With HSE, we obtain for the (110) surface plane of triclinic V$_2$AgO$_6$ (P-1) (9.9 Å thick film) an electron affinity χ of 6.07 eV.